Computed values

Ba<sub>2</sub>Ni<sub>3</sub>O<sub>8</sub> (C2/m)
functional: r2SCAN+U
Ba RMS displacement per axis at 0 K: 0.036 angstrom
Ni RMS displacement per axis at 0 K: 0.035 angstrom
O RMS displacement per axis at 0 K: 0.055 angstrom

CsErO<sub>7</sub>P<sub>2</sub> (P2<sub>1</sub>/c)
functional: DFT-r2SCAN
Cs RMS displacement per axis at 0 K: 0.049 angstrom
Er RMS displacement per axis at 0 K: 0.031 angstrom
P RMS displacement per axis at 0 K: 0.042 angstrom
O RMS displacement per axis at 0 K: 0.063 angstrom

O<sub>2</sub>W (P4<sub>2</sub>/mnm)
functional: r2SCAN+U
W RMS displacement per axis at 0 K: 0.025 angstrom
O RMS displacement per axis at 0 K: 0.052 angstrom

α-NaFeO2-type SrHfN2 (R-3m)
functional: DFT-r2SCAN
Sr RMS displacement per axis at 0 K: 0.037 angstrom
Hf RMS displacement per axis at 0 K: 0.030 angstrom
N RMS displacement per axis at 0 K: 0.055 angstrom

Mn<sub>2</sub>S<sub>4</sub>Ti (Imma)
functional: DFT-r2SCAN
Mn RMS displacement per axis at 0 K: 0.050 angstrom
Ti RMS displacement per axis at 0 K: 0.052 angstrom
S RMS displacement per axis at 0 K: 0.053 angstrom

GaNV<sub>3</sub> (Cmcm)
functional: DFT-r2SCAN
V RMS displacement per axis at 0 K: 0.040 angstrom
Ga RMS displacement per axis at 0 K: 0.038 angstrom
N RMS displacement per axis at 0 K: 0.050 angstrom

AlGeRe (I4mm)
functional: DFT-r2SCAN
Re RMS displacement per axis at 0 K: 0.025 angstrom
Al RMS displacement per axis at 0 K: 0.046 angstrom
Ge RMS displacement per axis at 0 K: 0.035 angstrom

BaO<sub>4</sub>W (I4<sub>1</sub>/amd)
functional: DFT-r2SCAN
Ba RMS displacement per axis at 0 K: 0.038 angstrom
W RMS displacement per axis at 0 K: 0.035 angstrom
O RMS displacement per axis at 0 K: 0.070 angstrom

Cs2CaH4 (I4/mmm)
functional: DFT-r2SCAN
Cs RMS displacement per axis at 0 K: 0.051 angstrom
Ca RMS displacement per axis at 0 K: 0.056 angstrom
H RMS displacement per axis at 0 K: 0.169 angstrom

double perovskite La<sub>2</sub>MgO<sub>6</sub>Rh
functional: DFT-r2SCAN
La RMS displacement per axis at 0 K: 0.034 angstrom
Mg RMS displacement per axis at 0 K: 0.047 angstrom
Rh RMS displacement per axis at 0 K: 0.029 angstrom
O RMS displacement per axis at 0 K: 0.058 angstrom

Br<sub>2</sub>Na<sub>4</sub>O (I4/mmm)
functional: DFT-r2SCAN
Na RMS displacement per axis at 0 K: 0.076 angstrom
O RMS displacement per axis at 0 K: 0.061 angstrom
Br RMS displacement per axis at 0 K: 0.055 angstrom

O<sub>9</sub>Sc<sub>2</sub>V<sub>4</sub> (P2/c)
functional: r2SCAN+U
Sc RMS displacement per axis at 0 K: 0.040 angstrom
V RMS displacement per axis at 0 K: 0.038 angstrom
O RMS displacement per axis at 0 K: 0.053 angstrom